{"compound": "bare W(110) versus amorphous HfO2 with 6.7 OH per nm²", "system": "initial uptake of tetrakis(dimethylamido)hafnium after the inhibitor bis(dimethylamino)dimethylsilane (100 Pa; a full layer wherever it stays), precursor at 10 Pa", "method": "transition-state theory on rev-vdW-DF2//r²SCAN+rVV10 (no better than guessing on published processes)", "remark": "this method missed its lab check on sticking probabilities; first steps on ideal surfaces, not a film's selectivity; one patch of a glass that a learned potential made; the limits are for a further step that takes 1 s or no time; this approach missed its lab check on selectivity; uptake on HfO2 is rough; uptake on W(110) may be too high", "lower bound on the orders of magnitude by which uptake is faster on W(110) than on HfO2 at 150 °C": -9.0, "lower bound on the orders of magnitude by which uptake is faster on W(110) than on HfO2 at 250 °C": -7.2, "lower bound on the orders of magnitude by which uptake is faster on W(110) than on HfO2 at 350 °C": -5.9, "log10(uptake rate on W(110) / uptake rate on HfO2) at 150 °C, upper limit": -1.5, "log10(uptake rate on W(110) / uptake rate on HfO2) at 250 °C, upper limit": -1.0, "log10(uptake rate on W(110) / uptake rate on HfO2) at 350 °C, upper limit": -0.7}